compound & case & method & remark & result \\
\hline
reactant complex (RC) for the ligand-exchange reaction PtCl2(CO)2 + AlI3 → PtClI(CO)2 + AlClI2 in the gas phase & singlet & PW6B95-D3(BJ)//ωB97X-D3(BJ) & not checked against measurements & H$_{rel}$ (298 K, separated reactants as zero) -79.3 kJ/mol \\
1,2,4-triazole adsorbed on Ru(0001), with a quarter layer of O in hcp hollows (2×2) & 0.99 intact molecules per nm² & r2SCAN+rVV10 & - & substrate deformation energy E$_{def}$,sub 0.08 eV; molecular deformation energy on adsorption 0.05 eV; interaction energy between the deformed adsorbate and the deformed surface -1.93 eV; non-local van der Waals contribution to the adsorption energy -0.39 eV \\
H$_{3}$PO$_{4}$-induced splitting of B(OH)$_{2}$-OB(OH)$_{2}$ (B$_{2}$O$_{3}$ model cluster) at its B–O bond under aqueous conditions & 3 additional explicit H₂O, etchant at 1 mol L⁻¹, associative reaction path & PBE0-D3(BJ)/SMD//B3LYP-D4 & this method missed its lab check & reactant-complex free energy at 25 °C, referenced to the free reactants 22.7 kJ/mol; Gibbs free energy of the first transition state (B-O bond formation) relative to the separated reactants at 25 °C 42.5 kJ/mol; ΔG(INT1, adduct) at 25 °C relative to separated reactants 36.3 kJ/mol; relative free energy at 25 °C of the adduct formed as the second intermediate, with the sum of the isolated reactants set to zero 43.3 kJ/mol; Gibbs energy ΔG of the B–O bond-breaking transition state TS3 at 25 °C referenced to infinitely separated reactants 45.9 kJ/mol; G(product complex) − G(separated reactants) at 25 °C 13.0 kJ/mol \\
amorphous In-Ga-Zn-O (In:Ga:Zn = 1:1:2) & Zn atom (bonded to 4 O; 2.46 Å from the defect) at an O vacancy holding one H (charge +1; as H on metal; the missing O was bonded to 2 In and 2 Zn; nearest metals Zn at 1.8 Å, In at 2.1 Å, In at 2.3 Å, Zn at 2.5 Å and In at 3.1 Å) & r2SCAN meta-GGA & such values missed their lab check; a learned potential made the glass & C_Q(⁶⁷Zn) 28.0 MHz; electric field gradient asymmetry parameter 0.89 \\